Calculated properties

K3Er3ZrSe8 (R-3m) / r2SCAN+rVV10 / volume per atom 29.0 Å³/atom